Computed values

[DFT-r2SCAN] gamma-uranium(VI) oxide in I41/amd: mean Bader charge on uranium atoms = 3.05 e, mean Bader charge on oxygen atoms = -1.02 e
[DFT-r2SCAN] NiCrTi2 in Fm-3m: mean Bader charge on titanium atoms = 1.15 e, mean Bader charge on chromium atoms = -0.76 e, mean Bader charge on nickel atoms = -1.55 e
[DFT-r2SCAN] MoIn2TeO8 in Cmmm: mean Bader charge on indium atoms = 2.04 e, mean Bader charge on molybdenum atoms = 2.58 e, mean Bader charge on tellurium atoms = 2.88 e, mean Bader charge on oxygen atoms = -1.19 e
[r²SCAN+U] CrTbTeO6 in P-31c: mean Bader charge on terbium atoms = 2.33 e, mean Bader charge on chromium atoms = 1.89 e, mean Bader charge on tellurium atoms = 3.44 e, mean Bader charge on oxygen atoms = -1.28 e
[DFT-r2SCAN] Sc4Rh3Pd in P4/mmm: mean Bader charge on scandium atoms = 1.58 e, mean Bader charge on rhodium atoms = -1.62 e, mean Bader charge on palladium atoms = -1.47 e
[DFT-r2SCAN] Mo4VSi3 in I4/mcm: mean Bader charge on vanadium atoms = 0.79 e, mean Bader charge on molybdenum atoms = 0.31 e, mean Bader charge on silicon atoms = -0.68 e
[r²SCAN+rVV10] C16H10N4 in P21/c: mean Bader charge on carbon atoms = 0.26 e, mean Bader charge on hydrogen atoms = 0.08 e, mean Bader charge on nitrogen atoms = -1.26 e
[DFT-r2SCAN] Sn7YLa2 in Cmmm: mean Bader charge on lanthanum atoms = 1.39 e, mean Bader charge on yttrium atoms = 1.49 e, mean Bader charge on tin atoms = -0.61 e
[r²SCAN+U] TaPtCuO6 in P42nm: mean Bader charge on copper atoms = 1.41 e, mean Bader charge on platinum atoms = 1.83 e, mean Bader charge on tantalum atoms = 3.04 e, mean Bader charge on oxygen atoms = -1.05 e
[r²SCAN+rVV10] InY3Se2 in Immm: mean Bader charge on yttrium atoms = 1.67 e, mean Bader charge on indium atoms = -1.87 e, mean Bader charge on selenium atoms = -1.58 e
[r²SCAN+rVV10] BiRuLa3 in Pnma: mean Bader charge on lanthanum atoms = 1.16 e, mean Bader charge on ruthenium atoms = -1.87 e, mean Bader charge on bismuth atoms = -1.63 e
[DFT-r2SCAN] HfVCo in Imma: mean Bader charge on hafnium atoms = 1.26 e, mean Bader charge on vanadium atoms = 0.17 e, mean Bader charge on cobalt atoms = -1.43 e
[DFT-r2SCAN] InTi8Sb2 in C2/m: mean Bader charge on titanium atoms = 0.59 e, mean Bader charge on indium atoms = -1.43 e, mean Bader charge on antimony atoms = -1.65 e
[r²SCAN+rVV10] Na2CaZrSe4 in P2/m: mean Bader charge on sodium atoms = 0.86 e, mean Bader charge on calcium atoms = 1.47 e, mean Bader charge on zirconium atoms = 2.09 e, mean Bader charge on selenium atoms = -1.32 e
[DFT-r2SCAN] ZnLiKP2O7 in Pmc21: mean Bader charge on potassium atoms = 0.91 e, mean Bader charge on lithium atoms = 0.90 e, mean Bader charge on zinc atoms = 1.39 e, mean Bader charge on phosphorus atoms = 3.87 e, mean Bader charge on oxygen atoms = -1.56 e
[r²SCAN+rVV10] MgBr2·6H2O in C2/m: mean Bader charge on magnesium atoms = 1.79 e, mean Bader charge on oxygen atoms = -1.28 e, mean Bader charge on hydrogen atoms = 0.61 e, mean Bader charge on bromine atoms = -0.72 e
[DFT-r2SCAN] RhRu2 in C2/m: mean Bader charge on ruthenium atoms = 0.08 e, mean Bader charge on rhodium atoms = -0.17 e
[DFT-r2SCAN] Sn2InPt3Y3 in Amm2: mean Bader charge on yttrium atoms = 1.75 e, mean Bader charge on platinum atoms = -1.79 e, mean Bader charge on indium atoms = 0.07 e, mean Bader charge on tin atoms = 0.02 e
[DFT-r2SCAN] Au5ZnIn in Cmcm: mean Bader charge on gold atoms = -0.31 e, mean Bader charge on zinc atoms = 0.66 e, mean Bader charge on indium atoms = 0.90 e
[r²SCAN+rVV10] C30H18N4O6 in P1: mean Bader charge on carbon atoms = 0.16 e, mean Bader charge on hydrogen atoms = 0.09 e, mean Bader charge on oxygen atoms = -0.73 e, mean Bader charge on nitrogen atoms = -0.48 e
[DFT-r2SCAN] Rh5CoLa8 in I-4: mean Bader charge on lanthanum atoms = 1.20 e, mean Bader charge on cobalt atoms = -1.44 e, mean Bader charge on rhodium atoms = -1.62 e
[DFT-r2SCAN] PtInGe in R-3m: mean Bader charge on platinum atoms = -1.15 e, mean Bader charge on indium atoms = 0.68 e, mean Bader charge on germanium atoms = 0.48 e
[DFT-r2SCAN] Au3Y4Ge in Pmm2: mean Bader charge on yttrium atoms = 1.74 e, mean Bader charge on gold atoms = -1.78 e, mean Bader charge on germanium atoms = -1.61 e
[DFT-r2SCAN] Sn2PdRhLa in P4/nmm: mean Bader charge on lanthanum atoms = 1.61 e, mean Bader charge on rhodium atoms = -0.83 e, mean Bader charge on palladium atoms = -1.08 e, mean Bader charge on tin atoms = 0.15 e
[r²SCAN+rVV10] TiNiTe2 in Pmna: mean Bader charge on nickel atoms = -0.32 e, mean Bader charge on titanium atoms = 1.42 e, mean Bader charge on tellurium atoms = -0.55 e
[DFT-r2SCAN] SnSc6As2Se3 in C2/m: mean Bader charge on scandium atoms = 1.62 e, mean Bader charge on tin atoms = -1.67 e, mean Bader charge on arsenic atoms = -1.82 e, mean Bader charge on selenium atoms = -1.46 e
[DFT-r2SCAN] Zn5Pd3 in Fmmm: mean Bader charge on palladium atoms = -0.53 e, mean Bader charge on zinc atoms = 0.32 e
[DFT-r2SCAN] Al3Au8La3 in C2/m: mean Bader charge on lanthanum atoms = 1.68 e, mean Bader charge on gold atoms = -1.28 e, mean Bader charge on aluminum atoms = 1.74 e
[r²SCAN+rVV10] C18H20O8P2Pb in C2: mean Bader charge on lead atoms = 1.55 e, mean Bader charge on hydrogen atoms = 0.12 e, mean Bader charge on carbon atoms = 0.01 e, mean Bader charge on phosphorus atoms = 3.45 e, mean Bader charge on oxygen atoms = -1.38 e
[r²SCAN+rVV10] C6H4Cl2CuN2 in P21/c: mean Bader charge on copper atoms = 1.04 e, mean Bader charge on carbon atoms = 0.35 e, mean Bader charge on nitrogen atoms = -1.28 e, mean Bader charge on hydrogen atoms = 0.14 e, mean Bader charge on chlorine atoms = -0.59 e
[DFT-r2SCAN] Co3V4Sc2C3 in C2/c: mean Bader charge on scandium atoms = 1.62 e, mean Bader charge on vanadium atoms = 1.21 e, mean Bader charge on cobalt atoms = -0.90 e, mean Bader charge on carbon atoms = -1.79 e
[DFT-r2SCAN] RhSrSi2 in Cmcm: mean Bader charge on strontium atoms = 1.36 e, mean Bader charge on rhodium atoms = -1.47 e, mean Bader charge on silicon atoms = 0.05 e